Simulation summary

Hf₂Mo₂V (space group R3̄m, #166), +1.2% uniaxial strain along [11-20] by r²SCAN (remark: without LO-TO splitting) -> highest optical phonon frequency at Γ 218 1/cm
CaCu₂Sn (space group R3̄m, #166), on the lattice of CaPd2Sn by GGA-PBEsol -> calculated energy gap 0.00 eV